Simulation summary

Formula & Space group & Case & Method & Result \\
\hline
W6B & Fmmm & - & r²SCAN & E_form 0.08 eV/atom \\
MnCdO3 & R-3c, #167 & - & r2SCAN+U & net spin moment 0.00 μB/atom \\
SnCu3O4 & C2/m, #12 & - & r2SCAN+rVV10 & theoretical electronic band gap 0.65 eV \\
Sn2RhSc & Cmce, #64 & spin-paired calculation & r²SCAN & E_form -0.62 eV/atom \\